Calculated properties

With HSE06, we obtain for RbNaCoMnSe₃ [C2/m, no. 12] a calculated least direct gap of 2.70 eV and a density of 3.85 g/cm³.

Calculations on ScTi3N5 [P-1] with r2SCAN yield a calculated least direct gap of 1.17 eV.

Calculations on ZnZrTe₃ [C2/m, no. 12] with r2SCAN+rVV10 yield a calculated least direct gap of 0.25 eV.

Calculations on LiTiSCl3 [P2/m] with HSE06 yield a calculated least direct gap of 2.34 eV.

With HSE06, we obtain for bixbyite-type Tm₂S₃ (remark: 4f levels left out) a calculated least direct gap of 3.19 eV.

With HSE06, we obtain for CdFe₂Te₄ [I4̄, no. 82] a calculated least direct gap of 1.41 eV and a calculated band gap with spin-orbit coupling of 1.19 eV.

Calculations on CaB₂O₄(IV) with HSE06 yield a calculated least direct gap of 8.29 eV.

Calculations on LiZn₂FeTe₄ [I4̄2m, no. 121] with HSE06 yield a calculated least direct gap of 1.55 eV.